First-principles data

## NaLiTlSb in P4/nmm, temperature: 300, bands: hse06, doping: 19
Boltzmann transport with scattering in proportion to the density of states (r2SCAN's bands fitted to HSE06's, with spin-orbit coupling) results
thermoelectric power for 10¹⁹ electrons/cm³ at 300 K in the DOS scattering model: -103 μV/K
S (p = 10¹⁹ cm⁻³, T = 300 K, 1/τ ∝ DOS): 262 μV/K